According to ωB97M-V//ωB97X-D3(BJ), CoO(OH)⁻(g) → CoO⁻(g) + OH(g) (remark: not checked against measurements; a ground state's spin is unsure) has an energy of dissociation at 0 K of 4.77 eV. According to ωB97M-V//ωB97X-D3(BJ), the gas-phase dissociation Te(NMe2)(OH)⁻ → Te(OH) + NMe2⁻ (remark: not checked against measurements) has an energy of dissociation at 0 K of 2.11 eV. At the ωB97M-V//ωB97X-D3(BJ) level, SH elimination from gaseous Al(SH)3⁺ yielding Al(SH)2⁺ (remark: not checked against measurements) shows an energy of dissociation at 0 K of 1.57 eV. At the ωB97M-V//ωB97X-D3(BJ) level, gas-phase Br atom loss from SiBr⁺ to form Si⁺ (remark: not checked against measurements) shows an energy of dissociation at 0 K of 4.52 eV. According to ωB97M-V//ωB97X-D3(BJ), the gas-phase dissociation Sn(OH)(Me-amd)⁻ (rearranged) → Sn(Me-amd)⁻ (rearranged) + OH (Me-amd: N,N'-dimethylacetamidinato) (remark: not checked against measurements; a ground state's spin is unsure) has an energy of dissociation at 0 K of 4.09 eV. At the ωB97M-V//ωB97X-D3(BJ) level, SiH(OSiH3)⁻(g) → Si(OSiH3)⁻(g) + H(g) (remark: not checked against measurements) shows an energy of dissociation at 0 K of 3.12 eV. According to ωB97M-V//ωB97X-D3(BJ), the gas-phase dissociation SiH2(NEt2)⁺ → SiH(NEt2)⁺ + H (remark: not checked against measurements) has an energy of dissociation at 0 K of 3.85 eV. According to ωB97M-V//ωB97X-D3(BJ), the gas-phase dissociation SH(OiPr)⁻ → S(OiPr)⁻ + H (remark: not checked against measurements) has an energy of dissociation at 0 K of 1.83 eV. At the ωB97M-V//ωB97X-D3(BJ) level, the gas-phase dissociation La(SiH3)Cl2⁻ → LaCl2 + SiH3⁻ (remark: not checked against measurements) shows an energy of dissociation at 0 K of 2.51 eV. According to ωB97M-V//ωB97X-D3(BJ), the gas-phase dissociation SnMe3(OH)⁻ → SnMe2(OH)⁻ + CH3 (remark: not checked against measurements; the ion is at best metastable) has an energy of dissociation at 0 K of 0.66 eV. At the ωB97M-V//ωB97X-D3(BJ) level, the gas-phase dissociation InCl2(SMe)⁺ → InCl2⁺ + SMe (remark: not checked against measurements) shows an energy of dissociation at 0 K of 1.69 eV. At the ωB97M-V//ωB97X-D3(BJ) level, the gas-phase dissociation SnEt2Cl⁻ → SnEtCl + C2H5⁻ (remark: not checked against measurements) shows an energy of dissociation at 0 K of 3.79 eV. At the ωB97M-V//ωB97X-D3(BJ) level, the gas-phase dissociation SiH2Me⁻ → SiH2⁻ + CH3 (remark: not checked against measurements) shows an energy of dissociation at 0 K of 2.86 eV. At the ωB97M-V//ωB97X-D3(BJ) level, gas-phase bond cleavage in CoI(CO)⁻ yielding Co(CO) + I⁻ (remark: not checked against measurements; unsure, as CCSD(T) disagrees; spin-contaminated) shows an energy of dissociation at 0 K of 2.27 eV. According to ωB97M-V//ωB97X-D3(BJ), the gas-phase dissociation Fe(allyl)2⁻ → Fe(allyl)⁻ + allyl (remark: not checked against measurements; a ground state's spin is unsure) has an energy of dissociation at 0 K of 2.70 eV. At the ωB97M-V//ωB97X-D3(BJ) level, the gas-phase dissociation SiMeF⁻ → SiF⁻ + CH3 (remark: not checked against measurements) shows an energy of dissociation at 0 K of 2.81 eV.